{"compound": "ordered Mg0.25Zn0.75O", "space_group": "R3m, #160", "method": "r2SCAN", "theoretical density [g/cc]": 5.00, "energy relative to competing phases [meV atom⁻¹]": 40, "cohesive energy [eV atom⁻¹]": 4.12}
{"compound": "GaAlSe3", "space_group": "Cc, #9", "method": "DD-r²SCANH with spin-orbit coupling", "calculated VBM–CBM gap [eV]": 2.87}
{"compound": "CaDyNi3P3O", "space_group": "P4/nmm, #129", "method": "r2SCAN", "enthalpy of formation [eV atom⁻¹]": -1.46}
{"compound": "V4Mo3", "space_group": "R-3, #148", "method": "r2SCAN", "enthalpy of formation [eV atom⁻¹]": -0.10}
{"compound": "Tl4Ge8S3", "space_group": "P-3m1, #164", "method": "r²SCAN+rVV10", "shear modulus [GPa]": 24, "Young's modulus [GPa]": 59}
{"compound": "LiFe2Rh3O8", "space_group": "P4_332, #212", "system": "temperature: 300, grain: 50", "method": "Boltzmann equation in PBEsol", "remark": "without scattering by spins", "mean κL at room temperature (BTE, PBEsol) [W/(m·K)]": 17.38, "smallest eigenvalue of κ_lat (PBEsol, phonon BTE, T = 300 K) [W/(m·K)]": 17.38, "lattice thermal conductivity anisotropy κ_max/κ_min at room temperature (PBEsol, BTE)": 1.00, "mean phonon thermal conductivity κph at room temperature and 50 nm grain size from the Boltzmann transport equation with PBEsol force constants [W/(m·K)]": 4.59}
{"compound": "Sn4S5", "space_group": "I4/m", "system": "(301) surface", "method": "r²SCAN+rVV10", "surface energy γ [J m-2]": 0.29}
{"compound": "Na2ZnSn4Ge", "space_group": "I-42d, #122", "system": "(102) facet", "method": "r2SCAN", "surface energy γ [J m-2]": 0.62}
{"compound": "NaAgIn2Se4", "space_group": "R3m, #160", "method": "Boltzmann equation in r²SCAN+rVV10", "average relative linewidth ⟨Γ/ω⟩ at room temperature from the r2SCAN phonon Boltzmann equation [%]": 12.48}
{"compound": "NaGaTe2", "space_group": "Pna2_1, #33", "method": "DD-r²SCANH with spin-orbit coupling", "calculated VBM–CBM gap [eV]": 2.56}
{"compound": "KBa2CrMo2O9", "space_group": "P-3m1", "method": "SCAN", "cell volume per atom [Å³/atom]": 12.5}
{"compound": "Bi4As2S3", "space_group": "P-3m1, #164", "method": "HSE06+D3", "net magnetization [μ_B/atom]": 0.00}